Calculated properties

SrCaMg2Zn2Ge4 [C222], +1% uniaxial deformation along [001]
functional: PET-OMAD-S (machine-learned potential)
E_strain: 0.415 meV/atom
uniaxial stress (+ tensile, − compressive): 0.610 GPa

SrCaPb [Pnma], shear strain of +1.2% between the [010] and [001] directions
functional: r²SCAN
E_strain: 0.385 meV/atom
shearing stress: 0.288 GPa

Rh2RuAl4 [R3m], ε_biax = +2% in the (0001) plane
functional: HISS
E_strain: 10.38 meV/atom
mean biaxial stress (tension positive): 5.453 GPa

alpha-PbO [P4/nmm], +2% uniaxial deformation along [110]
functional: rVV10
E_strain: 2.628 meV/atom
uniaxial stress (+ tensile, − compressive): 2.026 GPa

CaCd2P2 [P-3m1], ε_biax = +2% in the (0001) plane, all other strains zero
functional: GGA-PBEsol
E_strain: 8.064 meV/atom
mean biaxial stress (tension positive): 3.101 GPa

CdAs2 [I4122], ε_biax = -0.8% in the (100) plane
functional: GGA-PBEsol
E_strain: 0.543 meV/atom
mean biaxial stress (tension positive): -0.415 GPa

Cs2Cu2ZrTe4 [C222], -0.75% biaxial strain in the (001) plane
functional: r²SCAN
E_strain: 0.685 meV/atom
mean biaxial stress (tension positive): -0.379 GPa

In3Ga4P4As3 [R3m], -4.5% biaxial strain in the (0001) plane, other dimensions held
functional: SevenNet-l3i5 (machine-learned potential)
E_strain: 45.22 meV/atom
mean biaxial stress (tension positive): -7.136 GPa